Calculated properties

Crystal & Case & Method & Remark & Result \\
\hline
perovskite CaZrO3 & (111) film at 0% biaxial strain, space group P21/c & r²SCAN+rVV10 & not checked against measurements & mean Ca–X distance (X = bonded atom) 2.448 Å; minimum Ca bond distance d_min 2.336 Å; effective coordination number of Ca 6.3; maximum Ca displacement from the ideal position 0.28 Å; mean Zr–X distance (X = bonded atom) 2.100 Å; minimum Zr bond distance d_min 2.096 Å \\
CaHfO3 in its perovskite form & (110) thin film at a biaxial misfit strain of +2%, Pnma symmetry & r²SCAN+rVV10 & not checked against measurements & mean Ca–X distance (X = bonded atom) 2.457 Å; minimum Ca bond distance d_min 2.331 Å; effective coordination number of Ca 6.4; maximum Ca displacement from the ideal position 0.31 Å; mean Hf–X distance (X = bonded atom) 2.087 Å; minimum Hf bond distance d_min 2.073 Å \\